Simulation summary

## C: diamond with 3 C removed, in charge state −1, structure 017cdf
PBEsol results
net change in energy since the start: 2.29 eV

## In2O3: In2O3 with 4 F added and 1 O removed, in charge state −1, structure 1c3090
r2SCAN meta-GGA results
net change in energy since the start: 0.04 eV